Simulation summary

[DFT-LDA] AlInN4Sc2 (#25) (remark: doubtful: the cell and its end members may not have kept one structure): energy of mixing from ScInN2 and ScAlN2 in the Pmmn structure = 63.52 meV/atom